a-InGaZnO4 obtained at a quenching rate of 270 K ps⁻¹, Ga atom (bonded to 4 O; 3.66 Å from the defect) at interstitial H (charge -1; as H on metal; nearest metals Zn at 1.7 Å, In at 2.0 Å, Zn at 2.1 Å, Ga at 2.7 Å and Ga at 3.4 Å); r2SCAN meta-GGA (remark: such values missed their lab check; a learned potential made the glass; usually not the lowest form at this charge); quadrupole coupling C_Q of ⁷¹Ga: -17.2 MHz; field-gradient asymmetry η: 0.68